{"formula": "Pd on Hf's site in amorphous Hf41Si11N48", "case": "mean over sites", "xc": "r²SCAN", "remark": "not checked against measurements; a learned potential made the glass; other atoms move most in some hops; some hops don't start from their lowest state; sites were chosen for an easy hop of the host's atom", "barrier to hop into a neighbouring Hf vacancy [eV]": 1.05}